{"formula": "HfZrSe2Te2", "case": "sheet", "xc": "DFT-PBEsol", "density of states within about 0.2 eV of the Fermi level [states/eV per atom]": 0.166}
{"formula": "Ti4GaC2Bi", "sg": "P-6m2", "case": "+1.5% uniaxial strain along [0001], other dimensions held", "xc": "DFT-PBE", "density of states within about 0.2 eV of the Fermi level [states/eV per atom]": 0.493, "energy relative to the unstrained cell [meV/atom]": 2.221, "uniaxial stress, positive in tension [GPa]": 3.031}